1. am-SiO₂ with a surface concentration of 4.1 Si-CH₃ moieties per nm², C atom (in a molecule with no bond to the surface; bonded to O and 2 C; one of 2 alike) of intact adsorbed hexafluoroacetylacetone (enol), surface concentration Γ = 0.69 nm⁻²: r²SCAN ΔSCF on r²SCAN+rVV10 geometries (remark: its lab check passed, but had no case like this; one small patch, and a learned potential made the glass; at best metastable, as a reacted form is lower) C 1s core-electron binding energy (CEBE) from the adsorbate-free substrate's vacuum level on a scale anchored to one measured line 293.09 eV
2. Mo(110) with one threefold-site O atom per two top-layer Mo atoms (2×1 periodicity), C atom (in C6H16NSi; bonded to 3 H and C; one of 4 alike) of reacted SiH3(NiPr2) (split into C6H16NSi (on O) and H (on Mo)), surface concentration Γ = 0.89 nm⁻²: PBEsol ΔSCF on r²SCAN+rVV10 geometries (remark: its lab check passed, but had no case like this; other products may be lower; the hole is probably overscreened in this small cell) C 1s binding energy (referenced to the Fermi level, calibrated to one measured line) 285.28 eV
3. H–Si(100)(2×1) with one Si–H bond per dimer atom, C atom (in C9H24HfN3; bonded to 3 H and C; one of 3 alike) of the adsorbed product of the step Si-H* + Hf(NEtMe)4 → Si-Hf(NEtMe)3* + HNEtMe, surface concentration Γ = 0.85 nm⁻²: r²SCAN ΔSCF on r²SCAN+rVV10 geometries (remark: its lab check passed, but had no case like this; the product may have lower forms) C 1s core-electron binding energy (CEBE) from the adsorbate-free substrate's vacuum level on a scale anchored to one measured line 290.09 eV
4. hydroxylated monoclinic HfO2(-111), with 2.3 terminal OH and 2.3 bridging OH per nm², C atom (in C2F3O2; bonded to 3 F and C) of the adsorbed product of the step OH* + CF3COOH → O2CCF3* + H2O, coverage 0.76 per nm²: r²SCAN ΔSCF on r²SCAN+rVV10 geometries (remark: its lab check passed, but had no case like this; the product may have lower forms) C 1s core-electron binding energy (CEBE) from the adsorbate-free substrate's vacuum level on a scale anchored to one measured line 297.62 eV
5. Ru(0001) surface with a 1/4 ML p(2×2) oxygen adlayer in hcp hollow sites, C atom (bonded to 3 H and N; C-N 1.46 Å; one of 4 alike) of intact adsorbed HfCp(NMe2)3, surface concentration Γ = 0.99 nm⁻²: PBEsol ΔSCF on r²SCAN+rVV10 geometries (remark: its lab check passed, but had no case like this) C 1s binding energy (referenced to the Fermi level, calibrated to one measured line) 285.22 eV
6. bare W(110) surface, C atom (bonded to 3 H and N; one of 3 alike) of intact adsorbed NMe3, surface concentration Γ = 0.88 nm⁻²: PBEsol ΔSCF on r²SCAN+rVV10 geometries (remark: its lab check passed, but had no case like this) C 1s binding energy (referenced to the Fermi level, calibrated to one measured line) 285.60 eV
7. am-Al₂O₃ with a surface OH concentration of 7.2 per nm², C atom (bonded to 3 H and C) of intact adsorbed SiMe3(OEt), surface concentration Γ = 0.90 nm⁻²: r²SCAN ΔSCF on r²SCAN+rVV10 geometries (remark: its lab check passed, but had no case like this; one small patch, and a learned potential made the glass; the surface is metastable, as it has a lower form) C 1s core-electron binding energy (CEBE) from the adsorbate-free substrate's vacuum level on a scale anchored to one measured line 290.51 eV
8. clean NiAl(110), C atom (bonded to O and Mo; one of 4 alike) of intact adsorbed Mo(CO)6, surface concentration Γ = 1.08 nm⁻²: r²SCAN ΔSCF on r²SCAN+rVV10 geometries (remark: its lab check passed, but had no case like this; at best metastable, as a reacted form is lower) C 1s binding energy (referenced to the Fermi level, calibrated to one measured line) 286.23 eV